Calculated properties

orthorhombic ordered Hf0.5Zr0.5O2 (space group #59), +2.4% biaxial strain in the (001) plane, other dimensions held / PBE / calculated E_gap: 3.8 eV
tetragonal ThSb2 (thorium diantimonide) (space group #129), +1.5% biaxial strain in the (110) plane, other dimensions held / LDA / density of states N(E) averaged over approximately E_F ± 0.2 eV: 0.399 states/eV per atom
monoclinic Mg2HgIn2Pb (space group #6) / PBEsol / mean atomic volume: 24 A^3/atom
orthorhombic LaOH (space group #70), at 3 GPa / PBE / lattice parameter a: 7.582 angstrom / lattice constant b: 9.376 angstrom / lattice parameter c: 11.46 angstrom / ρ_calc: 5.083 g cm⁻³ / average nearest-neighbor distance: 2.376 angstrom / min. H–1NN distance: 2.372 angstrom
orthorhombic RuVO4 (space group #65) / AM05 / density of states N(E) averaged over approximately E_F ± 0.2 eV: 0.586 states/eV per atom
monoclinic SbB3O6 (space group #5) / PBEsol / ε_s: 9
cubic Ta6PtAl (space group #200) / PET-OMat-S (machine-learned potential) / formation enthalpy: -0.3 eV per atom
CaO (calcia) / PBE / ε_∞ (isotropic average): 3.783 / mean long-wavelength refractive index: 1.945 / Δn (n_e − n_o): 0.000 [lab value: electronic permittivity = 3.28 (square of refractive index, labelled sodium D line), refractive index = 1.833 (lime, rock-salt, at 656 nm)]
AgCuCoAl (space group F-43m), at 10 GPa / SevenNet-l3i5 (machine-learned potential) / mean atomic volume: 13 A^3/atom
orthorhombic ordered InCl0.25Br0.75 (space group #65) / PBE / mean atomic volume: 31 A^3/atom
monoclinic ordered Ge0.5Si4.5C (space group #8), -3% biaxial strain in the (010) plane / r2SCAN / mean atomic volume: 16 A^3/atom
hexagonal MoTaTe4 (space group #187) / rev-vdW-DF2 / density of states N(E) averaged over approximately E_F ± 0.2 eV: 0.560 states/eV per atom
cubic In (indium) (space group #221) / PBEsol / density of states N(E) averaged over approximately E_F ± 0.2 eV: 0.531 states/eV per atom / avg. Fermi velocity v_F: 13.71 10⁵ m/s / C11: 89.88 GPa / C12: 16.59 GPa / C44: -5.77 GPa
trigonal ordered In0.25Ga0.75Te0.25Se0.75 (space group #156) / PBE+D3(BJ) / lowest zone-center optical phonon frequency (negative if imaginary): 18.01 cm⁻¹
rhombohedral HfTi6C2N5 (space group #160), -1.2% biaxial strain in the (0001) plane / PBEsol / mean atomic volume: 10 A^3/atom
hexagonal KHg3NiF9 (space group #188) / PBE+U / mean atomic volume: 19 A^3/atom